{"compound": "Ga2AlAs3", "space_group": "Imm2", "method": "DFT (PBEsol)", "density [g/cc]": 4.750, "mean nearest-neighbour distance [Å]": 2.453, "a-axis lattice constant [Å]": 4.014, "length of lattice vector b [Å]": 12.03, "c-axis lattice parameter [Å]": 5.664, "mean distance d_avg of the 4 nearest atoms from the As site [Å]": 2.455}
{"compound": "O6 Sn1 Sr2 Ti1", "space_group": "#25", "method": "DFT (PBEsol)", "density [g/cc]": 5.737, "mean nearest-neighbour distance [Å]": 2.088, "a-axis lattice constant [Å]": 3.985, "length of lattice vector b [Å]": 7.920, "c-axis lattice parameter [Å]": 4.016, "mean distance d_avg of the 12 nearest atoms from the Sr site [Å]": 2.821}
{"compound": "Al2 N4 Ta1 W1", "space_group": "#156", "method": "DFT (PBEsol)", "density [g/cc]": 8.649, "mean nearest-neighbour distance [Å]": 1.910, "a-axis lattice constant [Å]": 3.037, "c-axis lattice parameter [Å]": 22.82, "mean distance d_avg of the 4 nearest atoms from the Ta site [Å]": 2.070}
{"compound": "C1 Si3", "space_group": "#160", "method": "DFT (PBE)", "density [g/cc]": 2.696, "mean nearest-neighbour distance [Å]": 2.031, "a-axis lattice constant [Å]": 3.405, "c-axis lattice parameter [Å]": 17.72, "mean distance d_avg of the 4 nearest atoms from the C site [Å]": 2.011}
{"compound": "rock-salt AlP", "space_group": "Fm-3m", "lab value": "AlP (zincblende, F-43m): density 2.42 g/cm³ (298 K)", "method": "DFT (PBE)", "density [g/cc]": 2.943, "mean nearest-neighbour distance [Å]": 2.538, "a-axis lattice constant [Å]": 5.076, "mean distance d_avg of the 6 nearest atoms from the P site [Å]": 2.538}
{"compound": "Cu1 In2 O6 Sn1", "space_group": "#187", "method": "DFT (PBE)", "density [g/cc]": 6.474, "mean nearest-neighbour distance [Å]": 2.039, "a-axis lattice constant [Å]": 3.582, "c-axis lattice parameter [Å]": 11.72, "mean distance d_avg of the 5 nearest atoms from the Cu site [Å]": 2.016}
{"compound": "As1 Co6 P3 Sc1", "space_group": "#187", "method": "DFT (PBE)", "density [g/cc]": 7.191, "mean nearest-neighbour distance [Å]": 2.293, "a-axis lattice constant [Å]": 6.597, "c-axis lattice parameter [Å]": 3.471, "average distance from the Co site to its first coordination shell [Å]": 2.445}
{"compound": "Mo1 O12 Re2 Se1", "space_group": "#99", "method": "DFT (PBEsol)", "density [g/cc]": 5.392, "mean nearest-neighbour distance [Å]": 1.789, "a-axis lattice constant [Å]": 5.332, "c-axis lattice parameter [Å]": 8.007, "mean distance d_avg of the 6 nearest atoms from the Se site [Å]": 2.023}
{"compound": "Ag1 Cl1", "space_group": "#186", "lab value": "Ag1 Cl1 (halite type, Fm-3m): density 5.55 g/cm³ (X-ray density)", "method": "DFT (PBEsol)", "density [g/cc]": 4.680, "mean nearest-neighbour distance [Å]": 2.541, "a-axis lattice constant [Å]": 4.195, "c-axis lattice parameter [Å]": 6.674, "mean distance d_avg of the 4 nearest atoms from the Ag site [Å]": 2.548}
{"compound": "Au1 I6 Na2 Y1", "space_group": "#225", "method": "DFT (PBE)", "density [g/cc]": 4.180, "mean nearest-neighbour distance [Å]": 3.250, "a-axis lattice constant [Å]": 12.02, "mean distance d_avg of the 2 nearest atoms from the I site [Å]": 3.005}
{"compound": "Ni3 Pd1 Sn4", "space_group": "#6", "method": "DFT (PBEsol)", "density [g/cc]": 9.242, "mean nearest-neighbour distance [Å]": 2.551, "a-axis lattice constant [Å]": 5.864, "length of lattice vector b [Å]": 3.840, "c-axis lattice parameter [Å]": 6.044, "∠(a, c) of the conventional cell [degrees]": 90.00}
{"compound": "Li4 N4 Nb1 Sc1", "space_group": "#10", "method": "DFT (PBEsol)", "density [g/cc]": 3.923, "mean nearest-neighbour distance [Å]": 2.027, "a-axis lattice constant [Å]": 5.388, "length of lattice vector b [Å]": 3.169, "c-axis lattice parameter [Å]": 5.495, "∠(a, c) of the conventional cell [degrees]": 90.25}
{"compound": "Co1 Ni1 Sn8", "space_group": "#21", "method": "DFT (PBEsol)", "density [g/cc]": 8.146, "mean nearest-neighbour distance [Å]": 2.666, "a-axis lattice constant [Å]": 6.223, "length of lattice vector b [Å]": 11.35, "c-axis lattice parameter [Å]": 6.160, "mean distance d_avg of the 8 nearest atoms from the Ni site [Å]": 2.693}
{"compound": "Sn2Zn3SSe4", "space_group": "Cm", "method": "r2SCAN meta-GGA", "density [g/cc]": 5.801, "mean nearest-neighbour distance [Å]": 2.543, "a-axis lattice constant [Å]": 12.05, "length of lattice vector b [Å]": 5.776, "c-axis lattice parameter [Å]": 8.654, "∠(a, c) of the conventional cell [degrees]": 132.0}
{"compound": "O8 Si1 Ti1 Zr2", "space_group": "#115", "method": "DFT (PBE)", "density [g/cc]": 5.008, "mean nearest-neighbour distance [Å]": 1.945, "a-axis lattice constant [Å]": 3.440, "c-axis lattice parameter [Å]": 10.83, "mean distance d_avg of the 4 nearest atoms from the Si site [Å]": 1.878}
{"compound": "Lu1 Ru3 Si2", "space_group": "#191", "method": "DFT (PBEsol)", "density [g/cc]": 9.558, "mean nearest-neighbour distance [Å]": 2.521, "a-axis lattice constant [Å]": 5.441, "c-axis lattice parameter [Å]": 3.620, "mean distance d_avg of the 20 nearest atoms from the Lu site [Å]": 3.265}
{"compound": "O2 Ti1", "space_group": "#137", "system": "under 10 GPa pressure", "lab value": "O2 Ti1 (rutile, P42/mnm) at ambient pressure: density 4.2 g/cm³ (specific gravity)", "method": "DFT (PBE)", "density [g/cc]": 4.642, "mean nearest-neighbour distance [Å]": 1.892, "shortest interatomic distance involving Ti [Å]": 1.892}
{"compound": "Al4 S1 Se1 Te2", "space_group": "#156", "method": "PBE+D3(BJ)", "density [g/cc]": 3.699, "mean nearest-neighbour distance [Å]": 2.518, "a-axis lattice constant [Å]": 3.856, "c-axis lattice parameter [Å]": 16.53, "mean distance d_avg of the 4 nearest atoms from the Al site [Å]": 2.540}
{"compound": "La2YAlO6", "space_group": "P3m1", "method": "DFT (PBE)", "density [g/cc]": 5.778, "mean nearest-neighbour distance [Å]": 2.228, "a-axis lattice constant [Å]": 3.750, "c-axis lattice parameter [Å]": 11.56, "mean distance d_avg of the 4 nearest atoms from the Al site [Å]": 2.085}
{"compound": "Al1 In2 N6 Sc2 Y1", "space_group": "#8", "method": "DFT (PBE)", "density [g/cc]": 4.838, "mean nearest-neighbour distance [Å]": 2.061, "a-axis lattice constant [Å]": 6.134, "length of lattice vector b [Å]": 10.65, "c-axis lattice parameter [Å]": 10.92, "∠(a, c) of the conventional cell [degrees]": 90.09}
{"compound": "Ga8P3NAs4", "space_group": "R3m", "method": "DFT (PBEsol)", "density [g/cc]": 4.981, "mean nearest-neighbour distance [Å]": 2.263, "a-axis lattice constant [Å]": 7.681, "c-axis lattice parameter [Å]": 18.88}
{"compound": "wurtzite CuI", "lab value": "a = 4.31 Å (hP4); CuI (cubic, F-43m): density 5.62 g/cm³", "method": "DFT (PBE)", "density [g/cc]": 5.623, "mean nearest-neighbour distance [Å]": 2.632, "a-axis lattice constant [Å]": 4.290, "c-axis lattice parameter [Å]": 7.058, "mean distance d_avg of the 4 nearest atoms from the I site [Å]": 2.634}
{"compound": "rock-salt SnS", "space_group": "#225", "lab value": "a = 5.8 Å (NaCl type, 298 K); SnS (orthorhombic, Pnma): density 5.08 g/cm³", "method": "DFT (PBE)", "density [g/cc]": 5.038, "mean nearest-neighbour distance [Å]": 2.918, "a-axis lattice constant [Å]": 5.836, "mean distance d_avg of the 6 nearest atoms from the S site [Å]": 2.918}
{"compound": "Hf1 Se2", "space_group": "#194", "lab value": "Hf1 Se2 (P-3m1): density 7.46 g/cm³", "method": "PBE+D3(BJ)", "density [g/cc]": 7.675, "mean nearest-neighbour distance [Å]": 2.688, "a-axis lattice constant [Å]": 3.636, "c-axis lattice parameter [Å]": 12.71, "shortest interatomic distance involving Hf [Å]": 2.688}
{"compound": "Ag", "space_group": "#225", "lab value": "density 10.49 g/cm³ (at STP), a = 4.07 Å", "method": "DFT (PBEsol)", "density [g/cc]": 10.77, "mean nearest-neighbour distance [Å]": 2.865, "a-axis lattice constant [Å]": 4.052, "shortest interatomic distance involving Ag [Å]": 2.865}
{"compound": "In1 Nb6 Sn1", "space_group": "#200", "method": "DFT (PBEsol)", "density [g/cc]": 9.062, "mean nearest-neighbour distance [Å]": 2.674, "a-axis lattice constant [Å]": 5.253, "mean distance d_avg of the 12 nearest atoms from the Sn site [Å]": 2.928}
{"compound": "O8 Si1 Ti3", "space_group": "#148", "method": "DFT (PBEsol)", "density [g/cc]": 4.634, "mean nearest-neighbour distance [Å]": 1.853, "a-axis lattice constant [Å]": 6.632, "c-axis lattice parameter [Å]": 8.458, "mean distance d_avg of the 6 nearest atoms from the Ti site [Å]": 1.991}
{"compound": "Al2 As4 Ga3 Sb1", "space_group": "#160", "method": "DFT (PBE)", "density [g/cc]": 4.566, "mean nearest-neighbour distance [Å]": 2.502, "a-axis lattice constant [Å]": 4.129, "c-axis lattice parameter [Å]": 50.59, "mean distance d_avg of the 4 nearest atoms from the Sb site [Å]": 2.617}
{"compound": "C15 MgZn₂", "lab value": "MgZn2 (η', distorted Ni2In (B8_2) type, P21/m): density 4.34 g/cm³ (density from lattice constants, precipitate in Al-Zn-Mg alloy, electron diffraction)", "method": "DFT (PBEsol)", "density [g/cc]": 5.392, "mean nearest-neighbour distance [Å]": 2.713, "a-axis lattice constant [Å]": 7.256, "mean distance d_avg of the 16 nearest atoms from the Mg site [Å]": 3.042}
{"compound": "Au1 Rh1 Sn2", "space_group": "#164", "method": "DFT (PBE)", "density [g/cc]": 10.48, "mean nearest-neighbour distance [Å]": 2.737, "a-axis lattice constant [Å]": 4.206, "c-axis lattice parameter [Å]": 5.560, "mean distance d_avg of the 8 nearest atoms from the Rh site [Å]": 2.737}
{"compound": "O4 Ru3", "space_group": "#227", "method": "DFT (PBEsol)", "density [g/cc]": 7.840, "mean nearest-neighbour distance [Å]": 2.011, "a-axis lattice constant [Å]": 8.537, "average distance from the Ru site to its first coordination shell [Å]": 2.039}
{"compound": "Ba1 La1 Li4", "space_group": "#216", "method": "DFT (PBEsol)", "density [g/cc]": 2.939, "mean nearest-neighbour distance [Å]": 3.278, "a-axis lattice constant [Å]": 8.823, "mean distance d_avg of the 6 nearest atoms from the Li site [Å]": 3.120}